[r²SCAN] BeB2C2 (Pmmn), (010) surface: ionization energy = 3.7 eV
[HSE] Zn4SeS3 (R3m): calculated least direct gap = 2.64 eV, density = 4.37 g/cm³, energy above competing phases = 10 meV/atom
[r²SCAN] Ni5SiB (P4/mmm), (113) surface: surface energy = 2.4 J/m2
[r²SCAN] Au4Bi2O5 (Pnna), (101) slab: surface energy = 0.4 J/m2
[r²SCAN] Sr2MgUO6 (P21/c), (010) surface: ionization energy = 5.7 eV
[r²SCAN] Zr3GaC (Cmcm), interstitial Al (remark: with one Ga atom pushed out of its site, with the framework broken): binding energy of one added Al atom = -2.72 eV
[r²SCAN] OsV3Ta2 (R-3m), (10-14) slab: surface energy = 3.4 J/m2
[r2SCAN+rVV10] Ge5TeSe4 (R3m), (10-17) slab: surface energy = 0.4 J/m2
[r²SCAN] Ta2Zn3O8 (C2/c), (010) slab: surface energy = 0.9 J/m2
[band alignment in G0W0 (on r2SCAN's bands)] double perovskite Ba2YBiO6 (Fm-3m), (100) surface (remark: from the mean of two faces 0.6 eV apart; the crystal distorts in a learned potential): ionisation energy by G0W0 = 6.11 eV, electron affinity by G0W0 = 1.73 eV, barrier for holes from GaAs by G0W0 at the most stable face = 0.38 eV, limiting barrier from GaAs by G0W0 = 0.38 eV, barrier for electrons from GaAs by G0W0 at the most stable face = 2.44 eV
[r²SCAN] quadruple perovskite Ru4Cu3NaO12: bulk modulus = 237 GPa
[r²SCAN] Zn9Pd2Ca (I4_1/amd): bulk modulus = 95 GPa